DFT results

compound & space group & system & method & remark & surface energy σ [J/m²] \\
\hline
Mg4HfAg5 & P4/mmm & (110) surface, 9.0 Å film & BEEF-vdW & doubtful: it includes the strain energy of another functional's geometry & 1.01 \\
YAuAgAl & F-43m & (110) surface, 7.1 Å film & optB88-vdW & doubtful: it includes the strain energy of another functional's geometry & 1.28 \\
MnPt2Cu6 & C2/m & (001) surface, 11.1 Å film & r2SCAN+rVV10 & not the ground state; doubtful: it includes the strain energy of another functional's geometry & 2.04 \\
MoRu2Co & P-6m2 & (11-20) surface, 6.7 Å film & DFT-r2SCAN & - & 2.55 \\
tetragonal Co$_2$CaP$_2$ & P4/nmm, no. 129 & (100) face, 3.8 Å film & PBEsol+SOC & - & 1.29 \\
MgZnO2 & P4/nmm & (100) surface, 9.0 Å film & DFT (LDA) & doubtful: it includes the strain energy of another functional's geometry & 2.17 \\
tetragonal BiUTe & P4/nmm, no. 129 & (100) face, 8.7 Å film & vdW-DF2 & doubtful: it includes the strain energy of another functional's geometry & 0.42 \\
hexagonal Ni$_2$BaGe & P6$_3$/mmc, no. 194 & (10$\bar{1}$0) face, 10.7 Å film & DFT (LDA) & doubtful: it includes the strain energy of another functional's geometry & 1.69 \\
Y2PdGa & Fm-3m & (110) surface, 12.4 Å film & DFT-PBEsol & - & 1.11 \\
monoclinic BaC$_2$ (barium dicarbide) & C2/c, no. 15 & (010) face, 7.1 Å film & r2SCAN+rVV10+SOC & doubtful: the cells may differ in a second way, such as a distortion that only some of them made, so their differences needn't come from the stated change & 0.80 \\
tetragonal ordered Ta$_3$W$_{0.5}$Mo$_{0.5}$ & I4/mmm, no. 139 & (100) face, 4.6 Å film & DFT-r2SCAN & - & 2.80 \\
rhombohedral Hg$_2$NaRbBr$_6$ & R$\bar{3}$, no. 148 & (11$\bar{2}$0) face, 10.7 Å film & DFT (LDA) & doubtful: it includes the strain energy of another functional's geometry & 0.19 \\